DFT results

Formula  Symmetry  Case  Method  Remark  Result
corundum (Al2O3)  -  Fe_Al, defect conc. 1E20/cm3, q = +1, 2 unpaired e⁻, excl. free-carrier scattering  HSE06 (partly with r²SCAN force constants) + T-matrix and Boltzmann transport  the same calculation in r2SCAN missed its lab check on dopants that give free carriers; the defect's scattering is probably a little low; leaves out scattering by the defect's spin or reorientation; the change in the bonds probably reaches beyond the atoms calculated  mean phonon-defect scattering rate (2 THz) 0.36 ns⁻¹; mean phonon-defect scattering rate (3 THz) 2.2 ns⁻¹; mean phonon-defect scattering rate (4 THz) 9.5 ns⁻¹; mean phonon-defect scattering rate (6 THz) 83 ns⁻¹; mean phonon-defect scattering rate (8 THz) 78 ns⁻¹; mean phonon-defect scattering rate (12 THz) 77 ns⁻¹
bixbyite In2O3  -  Zn_In, In(C2) site, charge 0, 1 unpaired electron, defect density 1×10^20 cm^-3  r²SCAN + T-matrix and Boltzmann transport  this method missed its lab check; leaves out scattering by the defect's spin or reorientation; the change in the bonds probably reaches beyond the atoms calculated; sensitive to a small gap between the defect's levels  mean phonon-defect scattering rate (0.5 THz) 0.033 ns⁻¹; mean phonon-defect scattering rate (1 THz) 0.46 ns⁻¹; mean phonon-defect scattering rate (1.5 THz) 2.1 ns⁻¹; mean phonon-defect scattering rate (2 THz) 6.3 ns⁻¹; mean phonon-defect scattering rate (3 THz) 29 ns⁻¹; mean phonon-defect scattering rate (4 THz) 39 ns⁻¹
diamond cubic Si  Fd-3m  B_i, N_defect = 1e20 cm^-3, charge state -1, free-carrier scattering omitted  r²SCAN + T-matrix and Boltzmann transport  this method missed its lab check on dopants that give free carriers; rough, as its electronic state depends on the k-points  mean phonon-defect scattering rate (1 THz) 0.33 ns⁻¹; mean phonon-defect scattering rate (1.5 THz) 2.1 ns⁻¹; mean phonon-defect scattering rate (2 THz) 9.8 ns⁻¹; mean phonon-defect scattering rate (3 THz) 140 ns⁻¹; mean phonon-defect scattering rate (4 THz) 140 ns⁻¹; mean phonon-defect scattering rate (6 THz) 120 ns⁻¹
wurtzite ZnO  -  B_O, q = +3, B relaxed off-site to a vacancy–interstitial-like geometry, no electron–phonon scattering, defect density 1e20 cm⁻³  PBEsol (partly with r²SCAN force constants) + T-matrix and Boltzmann transport  the same calculation in r2SCAN missed its lab check on dopants that give free carriers; the defect's scattering is probably a little low; from a small supercell, whose images affect the defect strongly; the force constants are rough  mean phonon-defect scattering rate (1.5 THz) 83 ns⁻¹; mean phonon-defect scattering rate (2 THz) 130 ns⁻¹; mean phonon-defect scattering rate (3 THz) 160 ns⁻¹; mean phonon-defect scattering rate (4 THz) 160 ns⁻¹
zinc-blende BP  F-43m  F on P's site, charge -1, 1 unpaired electron, F relaxed off the site, no free-carrier scattering, 1e20 defects/cm³  HSE06 (partly with r²SCAN force constants) + T-matrix and Boltzmann transport  the same calculation in r2SCAN missed its lab check on dopants that give free carriers; leaves out scattering by the defect's spin or reorientation; from a small supercell, whose images affect the defect strongly  mean phonon-defect scattering rate (1.5 THz) 0.21 ns⁻¹; mean phonon-defect scattering rate (2 THz) 0.68 ns⁻¹; mean phonon-defect scattering rate (3 THz) 4.2 ns⁻¹; mean phonon-defect scattering rate (4 THz) 31 ns⁻¹; mean phonon-defect scattering rate (6 THz) 110 ns⁻¹; mean phonon-defect scattering rate (8 THz) 140 ns⁻¹
monoclinic HfO2  -  Cr_Hf, defect conc. 1E20/cm3, q = -1, 3 unpaired e⁻, excl. free-carrier scattering  HSE06 (partly with r²SCAN force constants) + T-matrix and Boltzmann transport  the same calculation in r2SCAN missed its lab check on dopants that give free carriers; the defect's scattering is probably a little low; leaves out scattering by the defect's spin or reorientation; the host's anharmonic force constants fit less well than usual  mean phonon-defect scattering rate (1.5 THz) 1.3 ns⁻¹; mean phonon-defect scattering rate (2 THz) 4.0 ns⁻¹; mean phonon-defect scattering rate (3 THz) 28 ns⁻¹; mean phonon-defect scattering rate (4 THz) 54 ns⁻¹; mean phonon-defect scattering rate (6 THz) 60 ns⁻¹; mean phonon-defect scattering rate (8 THz) 100 ns⁻¹
ZnInGaO4  R3m  Fe on In's site, ordered model, charge +1, 4 unpaired electrons, no free-carrier scattering, 1e20 defects/cm³  PBEsol (partly with r²SCAN force constants) + T-matrix and Boltzmann transport  the same calculation in r2SCAN missed its lab check on dopants that give free carriers; the defect's scattering is probably a little low; leaves out scattering by the defect's spin or reorientation; the change in the bonds probably reaches beyond the atoms calculated; the real, disordered material conducts heat much less well  mean phonon-defect scattering rate (0.5 THz) 0.10 ns⁻¹; mean phonon-defect scattering rate (1 THz) 1.8 ns⁻¹; mean phonon-defect scattering rate (1.5 THz) 12 ns⁻¹; mean phonon-defect scattering rate (2 THz) 65 ns⁻¹; mean phonon-defect scattering rate (3 THz) 57 ns⁻¹; mean phonon-defect scattering rate (4 THz) 69 ns⁻¹
MgO  Fm-3m  interstitial Cu, charge +2, 1 unpaired electron, no free-carrier scattering, 1e20 defects/cm³  HSE06 (partly with r²SCAN force constants) + T-matrix and Boltzmann transport  the same calculation in r2SCAN missed its lab check on dopants that give free carriers; the defect's scattering is probably a little low; leaves out scattering by the defect's spin or reorientation; rough, as an atom is too loosely held to be harmonic  mean phonon-defect scattering rate (2 THz) 160 ns⁻¹; mean phonon-defect scattering rate (3 THz) 310 ns⁻¹; mean phonon-defect scattering rate (4 THz) 360 ns⁻¹; mean phonon-defect scattering rate (6 THz) 250 ns⁻¹; mean phonon-defect scattering rate (8 THz) 230 ns⁻¹; mean phonon-defect scattering rate (12 THz) 290 ns⁻¹
c-BN  -  Zr_B, 1 × 10²⁰ cm⁻³ neutral defects, each with 1 unpaired spin  PBEsol (partly with r²SCAN force constants) + T-matrix and Boltzmann transport  the same calculation in r2SCAN missed its lab check; leaves out scattering by the defect's spin or reorientation; from a small supercell, whose images affect the defect strongly; the force constants are rough; sensitive to a small gap between the defect's levels  mean phonon-defect scattering rate (3 THz) 150 ns⁻¹; mean phonon-defect scattering rate (4 THz) 69 ns⁻¹; mean phonon-defect scattering rate (6 THz) 160 ns⁻¹; mean phonon-defect scattering rate (8 THz) 66 ns⁻¹; mean phonon-defect scattering rate (12 THz) 120 ns⁻¹; mean phonon-defect scattering rate (16 THz) 140 ns⁻¹
cubic InAs  F-43m  La_In, defect conc. 1E20/cm³, charge 0  r²SCAN + T-matrix and Boltzmann transport  this method missed its lab check; the host's gap nearly or wholly closes in this functional  mean phonon-defect scattering rate (0.5 THz) 1.0 ns⁻¹; mean phonon-defect scattering rate (1 THz) 220 ns⁻¹; mean phonon-defect scattering rate (1.5 THz) 71 ns⁻¹; mean phonon-defect scattering rate (2 THz) 40 ns⁻¹
α-Ga2O3  R-3c  interstitial F, charge -1, no free-carrier scattering, 1e20 defects/cm³  r²SCAN + T-matrix and Boltzmann transport  this method missed its lab check on dopants that give free carriers; the defect's scattering is probably a little low  mean phonon-defect scattering rate (1.5 THz) 0.67 ns⁻¹; mean phonon-defect scattering rate (2 THz) 2.1 ns⁻¹; mean phonon-defect scattering rate (3 THz) 16 ns⁻¹; mean phonon-defect scattering rate (4 THz) 68 ns⁻¹; mean phonon-defect scattering rate (6 THz) 88 ns⁻¹; mean phonon-defect scattering rate (8 THz) 80 ns⁻¹
wurtzite BeO  P63mc  Ga_Be, N_defect = 1e20 cm^-3, charge state -1, free-carrier scattering omitted  PBEsol (partly with r²SCAN force constants) + T-matrix and Boltzmann transport  the same calculation in r2SCAN missed its lab check on dopants that give free carriers; the defect's scattering is probably a little low  mean phonon-defect scattering rate (3 THz) 540 ns⁻¹; mean phonon-defect scattering rate (4 THz) 88 ns⁻¹; mean phonon-defect scattering rate (6 THz) 110 ns⁻¹; mean phonon-defect scattering rate (8 THz) 180 ns⁻¹; mean phonon-defect scattering rate (12 THz) 180 ns⁻¹; mean phonon-defect scattering rate (16 THz) 190 ns⁻¹
wurtzite GaN  -  Sb_Ga, 1 × 10²⁰ cm⁻³ defects in the +1 charge state, 1 unpaired electron each, excluding scattering by free carriers  r²SCAN + T-matrix and Boltzmann transport  this method missed its lab check on dopants that give free carriers; the defect's scattering is probably a little low; leaves out scattering by the defect's spin or reorientation  mean phonon-defect scattering rate (1 THz) 15 ns⁻¹; mean phonon-defect scattering rate (1.5 THz) 730 ns⁻¹; mean phonon-defect scattering rate (2 THz) 100 ns⁻¹; mean phonon-defect scattering rate (3 THz) 110 ns⁻¹; mean phonon-defect scattering rate (4 THz) 54 ns⁻¹; mean phonon-defect scattering rate (6 THz) 46 ns⁻¹
GaSb-I  -  Sn_Sb, N_defect = 1e20 cm^-3, charge state -1, free-carrier scattering omitted  r²SCAN + T-matrix and Boltzmann transport  this method missed its lab check on dopants that give free carriers; the defect's scattering is probably a little low  mean phonon-defect scattering rate (0.5 THz) 0.0057 ns⁻¹; mean phonon-defect scattering rate (1 THz) 0.16 ns⁻¹; mean phonon-defect scattering rate (1.5 THz) 6.5 ns⁻¹; mean phonon-defect scattering rate (2 THz) 10 ns⁻¹; mean phonon-defect scattering rate (3 THz) 0.23 ns⁻¹
sphalerite ZnTe  -  O_Te, neutral, O relaxed off-center, defect concentration 1 × 10²⁰ cm⁻³  r²SCAN + T-matrix and Boltzmann transport  this method missed its lab check  mean phonon-defect scattering rate (0.5 THz) 0.48 ns⁻¹; mean phonon-defect scattering rate (1 THz) 19 ns⁻¹; mean phonon-defect scattering rate (1.5 THz) 48 ns⁻¹; mean phonon-defect scattering rate (2 THz) 81 ns⁻¹
3C-SiC  F-43m  Au_C, N_defect = 1e20 cm^-3, charge state +1, free-carrier scattering omitted  HSE06 (partly with r²SCAN force constants) + T-matrix and Boltzmann transport  the same calculation in r2SCAN missed its lab check on dopants that give free carriers; the defect's scattering is probably a little low; rough, as its electronic state depends on the k-points; the force constants are rough  mean phonon-defect scattering rate (2 THz) 14 ns⁻¹; mean phonon-defect scattering rate (3 THz) 710 ns⁻¹; mean phonon-defect scattering rate (4 THz) 54 ns⁻¹; mean phonon-defect scattering rate (6 THz) 64 ns⁻¹; mean phonon-defect scattering rate (8 THz) 140 ns⁻¹; mean phonon-defect scattering rate (12 THz) 140 ns⁻¹
diamond (C)  -  Ni_C, N_defect = 1e20 cm^-3, charge state +2, free-carrier scattering omitted  r²SCAN + T-matrix and Boltzmann transport  this method missed its lab check on dopants that give free carriers  mean phonon-defect scattering rate (4 THz) 1.7 ns⁻¹; mean phonon-defect scattering rate (6 THz) 42 ns⁻¹; mean phonon-defect scattering rate (8 THz) 470 ns⁻¹; mean phonon-defect scattering rate (12 THz) 48 ns⁻¹; mean phonon-defect scattering rate (16 THz) 89 ns⁻¹; mean phonon-defect scattering rate (24 THz) 110 ns⁻¹
β-Si3N4  P63/m  Ga on Si's site, neutral, 1 unpaired electron, 1e20 defects/cm³  HSE06 (partly with r²SCAN force constants) + T-matrix and Boltzmann transport  the same calculation in r2SCAN missed its lab check; leaves out scattering by the defect's spin or reorientation; this method makes the pure crystal's conductivity far too high  mean phonon-defect scattering rate (2 THz) 1.3 ns⁻¹; mean phonon-defect scattering rate (3 THz) 22 ns⁻¹; mean phonon-defect scattering rate (4 THz) 77 ns⁻¹; mean phonon-defect scattering rate (6 THz) 230 ns⁻¹; mean phonon-defect scattering rate (8 THz) 180 ns⁻¹; mean phonon-defect scattering rate (12 THz) 150 ns⁻¹
B3 AlSb  -  Fe_Al, neutral charge state, spin moment 5 μ_B, defect density 1×10²⁰ cm⁻³  PBEsol (partly with r²SCAN force constants) + T-matrix and Boltzmann transport  the same calculation in r2SCAN missed its lab check; leaves out scattering by the defect's spin or reorientation  mean phonon-defect scattering rate (0.5 THz) 0.068 ns⁻¹; mean phonon-defect scattering rate (1 THz) 1.5 ns⁻¹; mean phonon-defect scattering rate (1.5 THz) 19 ns⁻¹; mean phonon-defect scattering rate (2 THz) 35 ns⁻¹; mean phonon-defect scattering rate (3 THz) 14 ns⁻¹
wurtzite AlN  P63mc  interstitial Fe, charge +3, 1 unpaired electron, no free-carrier scattering, 1e20 defects/cm³  HSE06 (partly with r²SCAN force constants) + T-matrix and Boltzmann transport  the same calculation in r2SCAN missed its lab check on dopants that give free carriers; the defect's scattering is probably a little low; leaves out scattering by the defect's spin or reorientation  mean phonon-defect scattering rate (2 THz) 0.82 ns⁻¹; mean phonon-defect scattering rate (3 THz) 4.8 ns⁻¹; mean phonon-defect scattering rate (4 THz) 17 ns⁻¹; mean phonon-defect scattering rate (6 THz) 170 ns⁻¹; mean phonon-defect scattering rate (8 THz) 140 ns⁻¹; mean phonon-defect scattering rate (12 THz) 220 ns⁻¹